{"compound": "cubic scandium oxide", "system": "N_{i} migration, path: the lowest for long-range travel, charge +3", "method": "PBEsol", "remark": "a rival form or path lies close; not checked against measurements", "migration volume (positive if pressure raises the barrier) [Å³]": -2.9, "slope of the migration barrier with tensile biaxial strain in the (001) plane (minimum over orientations) [meV/%]": 17, "slope of the migration barrier with tensile biaxial strain in the (001) plane (maximum over orientations) [meV/%]": 46, "slope of the migration barrier with tensile strain under uniaxial stress along [110] (minimum over orientations) [meV/%]": -29, "slope of the migration barrier with tensile strain under uniaxial stress along [110] (maximum over orientations) [meV/%]": 59}